Simulation summary

With HSE06 + Boltzmann transport with a constant mean free path, we obtain for bcc tantalum (r2SCAN structure) (remark: the same calculation in r2SCAN missed its lab check) an ordinary weak-field Hall coefficient at 295 K (negative if electron-like) of 0.949 ×10⁻¹⁰ m³/C.
Calculations on a reaction intermediate (AlH(CH3)2 + SiF2 → Al(SiHF2)(CH3)2, insertion, gas phase) (singlet, with both the old and the new bonds, off the path) with ωB97X-D3(BJ) yield an entropy at 298 K and 1 bar relative to the separated reactants of -166.3 J/(mol K), a Al-F distance (additional bond between the two reactants) of 1.85 Å, a Al-F Mayer bond order (additional bond between the two reactants) of 0.53 and a total Hirshfeld charge on the first reactant's atoms of 0.08 e.
With TASK on r2SCAN geometries, we obtain for Sn-doped GaAs (F-43m, 8.1×10²⁰ cm⁻³, 3.7% of Ga sites substituted) (periodic array of neutral dopants, at the undoped r2SCAN lattice, no spin-orbit coupling) (remark: not checked against measurements; the sampled k-points may miss some valleys) a Fermi level above the conduction band edge (undoped host with as many electrons in jellium) of 0.686 eV.
Calculations on (La, V) co-doped monoclinic ZrO2 (P21/c) with 6.25% La and 6.25% V on the cation sites (stress-free, one quasi-random Zr28La2V2O64 cell) with r2SCAN+rVV10 yield an effective coordination number of O of 3.1 and a mean bond length of O of 2.104 Å.
Calculations on an O atom (bonded to 1 In, 1 Ga and 1 Zn; 3.39 Å from the defect) at an O vacancy holding one H (charge -1; as H on metal; the missing O was bonded to 3 In and 1 Ga; nearest metals Ga at 1.5 Å, Zn at 1.9 Å, Ga at 2.2 Å, Zn at 3.2 Å and Ga at 3.3 Å) in a-InGaZnO4 with LAK on r2SCAN geometries (remark: such values missed their lab check; a learned potential made the glass; metals trap two of the electrons, and in HSE06 such forms are almost never as stable as charge +1) yield a quadrupole coupling C_Q of ¹⁷O of 3.95 MHz.
With HSE06, we obtain for an In vacancy (V_In) in bixbyite indium oxide (charge +2, spin 3/2, on the In site with 6 O at a mean 2.19 Å, about C2 symmetry, nucleus: O with 1 O at 1.31 Å and 1 In at 2.47 Å, 3.51 Å from the atom with the most spin, mean of 2 alike) (remark: a lower, rearranged state exists; the state is in doubt; the ground state is unsure) an isotropic ¹⁷O hyperfine coupling a of -15.9 MHz, an axial ¹⁷O hyperfine coupling b (A∥ = a + 2b) of -28.0 MHz, a net spin on the atom (in its Voronoi cell) of 0.480 electrons, a net s spin on the atom (in its PAW sphere) of 0.009 electrons and a net p spin on the atom (in its PAW sphere) of 0.399 electrons.
With ωB97M-V//r2SCAN+rVV10, we obtain for the ligand transfer F* + Hacac → acac* + HF, which hands acac to a top La atom (originally bonded to 9 F) on (0001) LaF3 (1.33 nm² cell) (remark: not checked against measurements) an adsorption energy before reaction (negative if bound) of -1.38 eV and a reaction energy (from the separated reactants to the separated products, in the surface's lowest form found) of -0.13 eV.
Calculations on the reaction 1/2 H2(g) → H(surface) on Si(110) with a full top-site H termination (one H per top Si atom) after adsorbing 1.6 H per nm² (1.25 nm² cell) with HSE06//r2SCAN+rVV10 (remark: r2SCAN+rVV10 missed its lab check on metals; a rebuilt layer, which a real surface needn't reach) yield a mean reaction energy (from zero up to this coverage) of 0.21 eV.
Calculations on Hf0.5Zr0.5O2 in the monoclinic P21/c phase, Ga substituting on 6.25% of cation sites and F on 3.12% of anion sites (stress-free, one quasi-random Hf15Zr15Ga2O62F2 cell) with r2SCAN+rVV10 yield an effective coordination number of O of 3.4, a mean bond length of O of 2.120 Å, an effective coordination number of F of 3.0 and a mean bond length of F of 2.225 Å.
With transition-state theory on optB88-vdW//r2SCAN+rVV10, we obtain for the reaction TiCl4 → TiCl3* + Cl* at a full inhibitor layer of butanethiol (bound by BuSH → C4H9S* + ½ H2; 5.6 per nm²) on clean (100) surface of TiN (1.78 nm² cell, gas at 10 Pa) (remark: not checked against measurements; from a constrained structure, not a true saddle; other bonds change too; the inhibitors move aside, over an unknown barrier; the reference layer relaxed to a lower form; the top may be a constrained point on the way into the layer; with estimated vibrations) a log10 of the reverse rate constant in s⁻¹ (250 °C) of 0.3.
Calculations on ethanethiol on the bare Cu2O(111) surface (coverage 0.81 per nm², intact) with rev-vdW-DF2//r2SCAN+rVV10 (remark: not checked against measurements; distant slab atoms move, so it may depend on the cell's size; the surface is metastable, as it has a lower form) yield an adsorption energy (negative if bound) of -1.51 eV.
With r2SCAN+rVV10, we obtain for the reaction Hhfac → hfac* + H* (by O-H scission; Hhfac = hexafluoroacetylacetone (enol)) on clean ruthenium (0001) surface (1.01 nm² cell) (remark: not checked against measurements) a reaction energy (from the separated reactants to the adsorbed products, with the surface annealed) of -3.21 eV.
With r2SCAN + transition-state theory with a kT/h prefactor, we obtain for GeO2/Ge(001) interface with a nearby oxygen vacancy (1.9 Å into the amorphous GeO2 from interface 1, total charge 0, reaction: Ge-Ge + H2 → Ge-H + H-Ge) (remark: one path at one site in one model; not checked against measurements) a log10 of the zero-point-corrected forward rate per second (at 125 °C) of -14.7, a log10 of the zero-point-corrected forward rate per second (at 400 °C) of -3.2, a log10 of the zero-point-corrected reverse rate per second (at 125 °C) of -7.9 and a log10 of the zero-point-corrected reverse rate per second (at 400 °C) of 0.8.
Calculations on a Cd atom occupying a Ga lattice site (Cd_Ga) in gallium nitride (in its lowest form at each charge) with HSE06 (remark: not checked against measurements) yield a relaxation volume (charge -1, Fermi level at the valence band top) of 8.6 Å³, a relaxation volume (charge -1, Fermi level at the conduction band bottom) of 2.5 Å³, a slope of the formation energy with tensile biaxial strain in the (001) plane (charge -1, Fermi level at the valence band top) of -142 meV/% and a slope of the formation energy with tensile strain under uniaxial stress along [100] (charge -1, Fermi level at the valence band top) of -48 meV/%.
Calculations on the gas-phase dissociation nOctSH⁻ (in loosely held pieces) → CH3CH2CH2CH2CH2CH2CH2CH2S⁻ + H (parent molecule: 1-octanethiol) with ωB97M-V//ωB97X-D3(BJ) (remark: not checked against measurements; the ion is at best metastable) yield a dissociation energy at 0 K of 1.19 eV.
Calculations on gaseous SnF4(OH2) (name: aquatetrafluorotin) with ωB97M-V//ωB97X-D3(BJ) (remark: not checked against measurements) yield a vertical electron affinity of 0.70 eV, an adiabatic electron affinity (the anion is in loosely held pieces) of 2.24 eV and an anion vertical detachment energy (the anion is in loosely held pieces) of 4.53 eV.